Computed values

| crystal | method | remark | result |
|---|---|---|---|
| melt-quenched amorphous Hf32.3Si2.8O54.5N10.4 | r2SCAN+rVV10 | a learned potential made the glass; this method failed its lab check; its conductivities tend to be low | thermal conductivity at 600 K from Allen-Feldman theory 0.963 W/m-K |
| amorphous Hf-Sc-Al-O-N (cation ratio Hf:Sc:Al = 64:28:8, N/(N+O) = 0.22) | r2SCAN+rVV10 | a learned potential made the glass; this method failed its lab check; its conductivities tend to be low | thermal conductivity at 100 K from Allen-Feldman theory 0.388 W/m-K; thermal conductivity at 150 K from Allen-Feldman theory 0.546 W/m-K; thermal conductivity at 200 K from Allen-Feldman theory 0.667 W/m-K; thermal conductivity at 250 K from Allen-Feldman theory 0.756 W/m-K; thermal conductivity at 400 K from Allen-Feldman theory 0.900 W/m-K; thermal conductivity at 500 K from Allen-Feldman theory 0.944 W/m-K |
| amorphous In60Ga35Sn5 oxide | r2SCAN+rVV10 | a learned potential made the glass; this method failed its lab check; its conductivities tend to be low | thermal conductivity at 600 K from Allen-Feldman theory 0.901 W/m-K |
| amorphous Hf59Si41 oxynitride with 33% N | r2SCAN+rVV10 | a learned potential made the glass; this method failed its lab check; its conductivities tend to be low | thermal conductivity at 100 K from Allen-Feldman theory 0.321 W/m-K; thermal conductivity at 150 K from Allen-Feldman theory 0.438 W/m-K; thermal conductivity at 200 K from Allen-Feldman theory 0.529 W/m-K; thermal conductivity at 250 K from Allen-Feldman theory 0.599 W/m-K; thermal conductivity at 400 K from Allen-Feldman theory 0.726 W/m-K; thermal conductivity at 500 K from Allen-Feldman theory 0.770 W/m-K |
| melt-quenched amorphous GeSbSeS (atomic ratio Ge:Sb:Se:S = 30:21:26:23) | r2SCAN+rVV10 | a learned potential made the glass; this method failed its lab check; its conductivities tend to be low | thermal conductivity at 100 K from Allen-Feldman theory 0.157 W/m-K; thermal conductivity at 150 K from Allen-Feldman theory 0.168 W/m-K; thermal conductivity at 200 K from Allen-Feldman theory 0.173 W/m-K; thermal conductivity at 250 K from Allen-Feldman theory 0.176 W/m-K; thermal conductivity at 400 K from Allen-Feldman theory 0.179 W/m-K; thermal conductivity at 500 K from Allen-Feldman theory 0.180 W/m-K |
| melt-quenched amorphous Zr26.4La8.3O65.3 | r2SCAN+rVV10 | a learned potential made the glass; this method failed its lab check; its conductivities tend to be low | thermal conductivity at 100 K from Allen-Feldman theory 0.448 W/m-K; thermal conductivity at 150 K from Allen-Feldman theory 0.631 W/m-K; thermal conductivity at 200 K from Allen-Feldman theory 0.761 W/m-K; thermal conductivity at 250 K from Allen-Feldman theory 0.851 W/m-K; thermal conductivity at 400 K from Allen-Feldman theory 0.987 W/m-K; thermal conductivity at 500 K from Allen-Feldman theory 1.03 W/m-K |
| melt-quenched amorphous Al27.8Si15O28.6N28.6 | r2SCAN+rVV10 | a learned potential made the glass; this method failed its lab check; its conductivities tend to be low | thermal conductivity at 100 K from Allen-Feldman theory 0.522 W/m-K; thermal conductivity at 150 K from Allen-Feldman theory 0.836 W/m-K; thermal conductivity at 200 K from Allen-Feldman theory 1.08 W/m-K; thermal conductivity at 250 K from Allen-Feldman theory 1.25 W/m-K; thermal conductivity at 400 K from Allen-Feldman theory 1.56 W/m-K; thermal conductivity at 500 K from Allen-Feldman theory 1.66 W/m-K |
| amorphous Sb36Ge31Se33 | r2SCAN+rVV10 | a learned potential made the glass; this method failed its lab check; its conductivities tend to be low | thermal conductivity at 600 K from Allen-Feldman theory 0.175 W/m-K |
| melt-quenched amorphous GeTeSe (atomic ratio Ge:Te:Se = 31:56:13) | r2SCAN+rVV10 | a learned potential made the glass; this method failed its lab check; its conductivities tend to be low | thermal conductivity at 600 K from Allen-Feldman theory 0.136 W/m-K |
| melt-quenched amorphous Si23.7Ca17.1O48.5N10.7 | r2SCAN+rVV10 | a learned potential made the glass; this method failed its lab check; its conductivities tend to be low | thermal conductivity at 100 K from Allen-Feldman theory 0.461 W/m-K; thermal conductivity at 150 K from Allen-Feldman theory 0.632 W/m-K; thermal conductivity at 200 K from Allen-Feldman theory 0.743 W/m-K; thermal conductivity at 250 K from Allen-Feldman theory 0.820 W/m-K; thermal conductivity at 400 K from Allen-Feldman theory 0.947 W/m-K; thermal conductivity at 500 K from Allen-Feldman theory 0.991 W/m-K |
| melt-quenched amorphous In18Ga11.1W6.8O64.1 | r2SCAN+rVV10 | a learned potential made the glass; this method failed its lab check; its conductivities tend to be low | thermal conductivity at 100 K from Allen-Feldman theory 0.393 W/m-K; thermal conductivity at 150 K from Allen-Feldman theory 0.505 W/m-K; thermal conductivity at 200 K from Allen-Feldman theory 0.579 W/m-K; thermal conductivity at 250 K from Allen-Feldman theory 0.631 W/m-K; thermal conductivity at 400 K from Allen-Feldman theory 0.712 W/m-K; thermal conductivity at 500 K from Allen-Feldman theory 0.738 W/m-K |
| amorphous Sb27As18Se55 | r2SCAN+rVV10 | a learned potential made the glass; this method failed its lab check; its conductivities tend to be low | thermal conductivity at 100 K from Allen-Feldman theory 0.146 W/m-K; thermal conductivity at 150 K from Allen-Feldman theory 0.155 W/m-K; thermal conductivity at 200 K from Allen-Feldman theory 0.158 W/m-K; thermal conductivity at 250 K from Allen-Feldman theory 0.160 W/m-K; thermal conductivity at 400 K from Allen-Feldman theory 0.162 W/m-K; thermal conductivity at 500 K from Allen-Feldman theory 0.163 W/m-K |